How well do first-principles methods describe minyulite (KAl2(PO4)2(OH)·4H2O)?

Density
- calculated, r²SCAN+rVV10: 2.51 g/cm³
- measured: 2.45 g/cm³ (minyulite)